AlCuBr4 in P-42c, Tm-on-Cu substitution
functional: hybrid DFT (HSE06)
remark: 4f levels left out
(2+/1+) charge transition level above the VBM: 1.73 eV
(2+/1+) charge transition level below the CBM: 2.26 eV
(1+/0) charge transition level above the VBM: 1.89 eV
(1+/0) charge transition level below the CBM: 2.10 eV
(0/2-) charge transition level above the VBM: 3.62 eV
(0/2-) charge transition level below the CBM: 0.36 eV